Li2Si (space group Pnma) was studied in r2SCAN, for the best-conducting or the mean polarisation, where its E_pl of the lowest plasmon mode (best-conducting or average polarization) equals 13.78 eV. Hf5Te4 (space group I4/m) was studied in r2SCAN, for the best-conducting or the mean polarisation (remark: above a zero of ε1 at 2.01 eV that is too damped to count), where its E_pl of the lowest plasmon mode (best-conducting or average polarization) equals 18.78 eV.